Calculated properties

Task: estimate the GGA-PBE result for tetragonal Ba2Cd2BiAsF2 (P4mm, #99) (SL with (m, n) = (1, 1)).
Answer: transverse speed of sound in a polycrystal 1.736 km/s and elastic Debye temperature 194.8 K

Task: estimate the MACE-MPA-0+D3(BJ) (machine-learned potential) result for orthorhombic In2Ga2AsSb3 (Pmm2, #25).
Answer: transverse speed of sound in a polycrystal 1.933 km/s and elastic Debye temperature 207.1 K

Q: What does GFN1-xTB (tight binding) give for Ga6P5As (Cm)?
A: The transverse speed of sound in a polycrystal is 2.952 km/s and the elastic Debye temperature is 345.7 K.

Q: What does GFN1-xTB (tight binding) give for monoclinic Al2Ga2P2AsSb (C2, #5) (SL with (m, n) = (1, 1))?
A: The transverse speed of sound in a polycrystal is 2.748 km/s and the elastic Debye temperature is 320.9 K.